rutile SnO2, tin-site aluminum (AlSn), charge 0, spin 1/2, about C2v symmetry, nucleus: Sn with 6 O at 2.06 to 2.09 Å, 4.86 Å from the atom with the most spin, mean of 4 alike; hybrid DFT (HSE06) (remark: the isotropic part lacks core polarization); tin-119 hyperfine tensor eigenvalue with the smallest absolute value: 10.2 MHz; ¹¹⁹Sn hyperfine A-tensor eigenvalue with the second-largest absolute value: 12.0 MHz; largest-magnitude principal value of the ¹¹⁹Sn hyperfine tensor: 12.0 MHz